Simulation summary

DFT (PBEsol) predicts that the Co_Fe defect (8-fold site) in tetragonal Fe4VTi3 (P4/mmm, No. 123) (1 in 16) has a substitution energy of 0.16 eV.
r2SCAN meta-GGA gives the Pd_Au defect in hexagonal SnAuZr4C2 (P-6m2, No. 187) (1 in 4) a substitution energy of 0.10 eV.